ZnZr2Mg2 (I4/mmm) by r²SCAN => resistivity times mean free path, ρλ (along c) 54.11 10⁻¹⁶ Ω m²